DFT results

When HfPd5Al4 (space group P4/mmm) is calculated with r2SCAN meta-GGA, the sizes of spin moments (with spin-orbit coupling, Hf) is 0.23 μB. We ran r²SCAN+rVV10 on Sr2CuO2IBr (space group I4mm, no. 107) and found that its sizes of spin moments (with spin-orbit coupling, Cu) is 0.50 μB. When Ba2CrPuO6 (space group Fm-3m) is calculated with r²SCAN+U, the sizes of spin moments (with spin-orbit coupling, Cr) is 2.45 μB, the sizes of spin moments (with spin-orbit coupling, Pu) is 2.51 μB and the net spin moment (with spin-orbit coupling) is 0.17 μB per formula unit. When SrFeNpO5 (space group C2/c, no. 15) is calculated with r²SCAN+U, the sizes of spin moments (with spin-orbit coupling, Fe) is 3.30 μB, the sizes of spin moments (with spin-orbit coupling, Np) is 0.98 μB and the net spin moment (with spin-orbit coupling) is 4.94 μB per formula unit. When FeReF6 (space group C2/m, no. 12) is calculated with r²SCAN+U, the sizes of spin moments (with spin-orbit coupling, Fe) is 3.48 μB, the sizes of spin moments (with spin-orbit coupling, Re) is 1.43 μB and the net spin moment (with spin-orbit coupling) is 1.06 μB per formula unit. We ran r2SCAN meta-GGA on Mn5PdPt6 (space group Immm, no. 71) and found that its sizes of spin moments (with spin-orbit coupling, Pd) is 0.22 μB. When Hf2V3Al (space group R-3m, no. 166) is calculated with r2SCAN meta-GGA, the sizes of spin moments (with spin-orbit coupling, Hf) is 0.15 μB and the sizes of spin moments (with spin-orbit coupling, V) is 1.17 μB. We ran r²SCAN+rVV10 on Cu2NiGeTe4 (space group I-42m, no. 121) and found that its sizes of spin moments (with spin-orbit coupling, Ni) is 0.62 μB. We ran r²SCAN+rVV10 on Fr2NaGdI6 (space group Fm-3m, no. 225) and found that its sizes of spin moments (with spin-orbit coupling, Gd) is 6.97 μB and its net spin moment (with spin-orbit coupling) is 6.97 μB per formula unit. We ran r²SCAN+rVV10 on Sr5Bi3O (space group I4/mcm, no. 140) and found that its sizes of spin moments (with spin-orbit coupling, Bi) is 0.00 μB. When Ca2MnTe3 (space group Cmcm, no. 63) is calculated with r²SCAN+rVV10, the sizes of spin moments (with spin-orbit coupling, Mn) is 4.24 μB. We ran r2SCAN meta-GGA on Hf3Ti2In4 (space group C2/m, no. 12) and found that its sizes of spin moments (with spin-orbit coupling, Ti) is 0.96 μB. We ran r²SCAN+U on Ni3PtO2(BO3)2 (space group C2/m, no. 12) and found that its sizes of spin moments (with spin-orbit coupling, Ni) is 1.71 μB. We ran r²SCAN+U on Cd2FePuO6 (space group R-3, no. 148) and found that its sizes of spin moments (with spin-orbit coupling, Fe) is 4.00 μB, its sizes of spin moments (with spin-orbit coupling, Pu) is 2.75 μB and its net spin moment (with spin-orbit coupling) is 7.83 μB per formula unit. When HgNpGeI6 (space group P312) is calculated with r²SCAN+rVV10, the sizes of spin moments (with spin-orbit coupling, Np) is 3.07 μB. When Ba3CrNp2O9 (space group Cm, no. 8) is calculated with r²SCAN+U, the sizes of spin moments (with spin-orbit coupling, Cr) is 2.43 μB.